Simulation summary

With r2SCAN meta-GGA, we obtain for an O atom (bonded to 1 Ga and 2 Zn; to 1 In, 1 Ga and 2 Zn without the defect; 3.84 Å from the defect) at interstitial H (charge -1; as a hydroxyl; nearest metals Ga at 2.3 Å, Ga at 2.5 Å, In at 2.7 Å, In at 2.9 Å and Ga at 2.9 Å) in amorphous InGaZnO4 (cooled at 3 K/ps) (remark: such values missed their lab check; a learned potential made the glass; it may ionize in a larger cell; metals trap two of the electrons, and in HSE06 such forms are almost never as stable as charge +1; includes a lasting rearrangement of the glass) a quadrupole coupling C_Q of ¹⁷O of 5.18 MHz and a field-gradient asymmetry η of 0.85.